{"formula": "the Σ3 (111)[1-10] symmetric tilt grain boundary in CsCl-type RhAl", "case": "pulled along its normal at 0 K with the lateral lattice held, 28-site bicrystal 4.2 Å across at its narrowest with boundaries 12 Å apart", "xc": "RPBE", "remark": "not checked against measurements", "change in ideal tensile strength relative to the perfect crystal pulled the same way in its primitive cell [%]": -32.0}